Q: What does LAK on r2SCAN geometries give for a Ga atom (bonded to 4 O at 1.83 to 1.92 Å) in In-Ga-Zn oxide (amorphous, 2:2:1 metal atomic ratio) (defect-free, melt-quenched sample 3) (remark: such values missed their lab check; a learned potential made the glass)?
A: The quadrupole coupling C_Q of ⁷¹Ga is 22.9 MHz.

Task: estimate the r²SCAN result for gallium(III) arsenide (F-43m) (shear plane (111), shear direction [11-2], constant isotropic confining pressure 4 GPa, all other stresses relaxed, stress and strain zeroed after pressurization).
Answer: strain enthalpy (at 21% shear strain) 93.2 meV/atom, strain enthalpy (at 24.5% shear strain) 120.7 meV/atom, strain enthalpy (at 28% shear strain) 149.4 meV/atom, strain enthalpy (at 31.5% shear strain) 178.7 meV/atom, strain enthalpy (at 35% shear strain) 208.1 meV/atom and strain enthalpy (at 38.5% shear strain) 236.9 meV/atom

Q: What does r2SCAN+rVV10 give for the band of the N-H stretch of NH bonded to three Ga (one mode per cell) at the reacting site before the step H* + H* → H2(g) (at two bonded surface atoms (Ga-H and N-H)) on otherwise clean GaN(10-10) (lateral cell size 1.3 nm²) (remark: not checked against measurements)?
A: The infrared intensity (per cell, field normal to the surface) is 2.7 km/mol.

Task: estimate the r2SCAN+rVV10 result for AlMe3 adsorbed on a free monolayer of MoS2, with one top S in 16 missing (molecular adsorption, coverage 0.72 nm⁻²).
Answer: net Bader charge on the adsorbate 0.03 e and vacuum level shift on adsorption 0.23 eV

Q: What does PBEsol give for the band of the O-H stretch of OH bonded to Hf (one mode per cell) at the reacting site before the step O-H* + HfCl4 → O-HfCl3* + HCl on hydroxylated monoclinic HfO2(-111) with terminal and bridging OH densities of 2.3 and 2.3 nm⁻² respectively (lateral cell size 1.3 nm²) (remark: such values missed their lab check in r2SCAN+rVV10)?
A: The harmonic wavenumber is 3703 cm-1.

Q: What does r2SCAN+rVV10//rev-vdW-DF2 give for an adlayer of atomic C on Si-terminated C49-TiSi2(021) (axes a < c < b) (1.36 nm² cell) (remark: not checked against measurements)?
A: The mean formation energy per adsorbate (0.7 per nm², against CH4(g) and H2(g)) is 1.38 eV, the mean formation energy per adsorbate (2.2 per nm², against CH4(g) and H2(g)) is 1.37 eV, the mean formation energy per adsorbate (3.7 per nm², against CH4(g) and H2(g)) is 1.37 eV, the mean formation energy per adsorbate (5.9 per nm², against CH4(g) and H2(g)) is 1.80 eV and the mean formation energy per adsorbate (7.4 per nm², against CH4(g) and H2(g)) is 1.91 eV.

Q: What does r2SCAN+rVV10 give for the band of the rock of BH2 bonded to two Ge (mixed with the twist of BH2 bonded to two Ge; one mode per cell) at the reacting site after the step B2H6(g) → BH3* + BH3(g) (at the two atoms of one dimer (bare Ge and bare Ge)) on otherwise H-covered Si(001)-2×1, with its top layer of Ge (lateral cell size 2.4 nm²) (remark: the product may have lower forms)?
A: The harmonic wavenumber is 616 cm-1 and the harmonic wavenumber with D in place of H is 476 cm-1.

Q: What does r2SCAN+rVV10 give for the reaction In-O + H2O → In-OH + H-O of one molecule with one In-O bond in In2O3 (amorphous) (at one 2.02 Å bond picked for a low transition state, with the attacked In bonded to 6 O, and the leaving O to 3 In at angles of 98° and 138° to the bond, before the molecule comes) (remark: a learned potential made the glass)?
A: The Bader charge of the attacked In is 1.89 e and the Bader charge of the leaving O is -1.27 e.